First-principles data

Crystal & Symmetry & Method & Remark & Result \\
\hline
orthorhombic LiLu$_{2}$O$_{3}$H & Immm & PBEsol+SOC & - & direction-averaged hole mass m$_{h}$ (harmonic mean) 0.744 m_0 \\
cubic sodium rubidium potassium antimonide (NaRbKSb) & F$\bar{4}$3m & HSE & doubtful & direction-averaged hole mass m$_{h}$ (harmonic mean) 2.043 m_0 \\
rhombohedral Sb$_{4}$S$_{3}$SeTe$_{2}$ & R3m & rVV10 & doubtful: the gap is so narrow that the bands may be inverted & direction-averaged hole mass m$_{h}$ (harmonic mean) 0.254 m_0 \\
rhombohedral SnCd$_{4}$S$_{2}$Te$_{3}$ & R3m & r²SCAN & - & direction-averaged hole mass m$_{h}$ (harmonic mean) 0.329 m_0 \\
orthorhombic InGa$_{2}$B$_{2}$As$_{5}$ & Imm2 & optB88-vdW & - & direction-averaged hole mass m$_{h}$ (harmonic mean) 0.089 m_0 \\
tetragonal cesium magnesium antimonide (CsMg$_{4}$Sb$_{3}$) & P4/mmm & DFT-LDA & - & direction-averaged hole mass m$_{h}$ (harmonic mean) 0.344 m_0 \\
tetragonal beryllium indium aluminum sulfide (BeInAlS$_{4}$) & I$\bar{4}$ & r2SCAN+rVV10 & doubtful & direction-averaged hole mass m$_{h}$ (harmonic mean) 0.700 m_0 \\
tetragonal ordered SrSe$_{0.8}$Te$_{0.2}$ & I4/m & GGA-PBEsol & - & direction-averaged hole mass m$_{h}$ (harmonic mean) 0.392 m_0 \\
LiZnNO4 & I-4 & MS-PBEl & doubtful & direction-averaged hole mass m$_{h}$ (harmonic mean) 3.597 m_0 \\
KHI2 & C2/c & rVV10 & - & direction-averaged hole mass m$_{h}$ (harmonic mean) 0.681 m_0; G$_{VRH}$ 3.11 GPa; isotropic Young's modulus in the Voigt–Reuss–Hill (VRH) scheme 8.51 GPa; polycrystalline Poisson's ratio ν (Hill average) 0.367; longitudinal sound velocity v$_{l}$ (polycrystalline) 2.126 km/s \\
rhombohedral Hf$_{5}$GeN$_{8}$ & R$\bar{3}$m & mBEEF & - & direction-averaged hole mass m$_{h}$ (harmonic mean) 0.619 m_0; E$_{mix}$ (ref. Ge$_{3}$N$_{4}$ and Hf$_{3}$N$_{4}$, both Fd$\bar{3}$m) 100.2 meV atom⁻¹ \\
tetragonal Zn$_{2}$GeSiAs$_{4}$ & I$\bar{4}$ & optB88-vdW & doubtful: the gap is so narrow that the bands may be inverted & direction-averaged hole mass m$_{h}$ (harmonic mean) 0.053 m_0 \\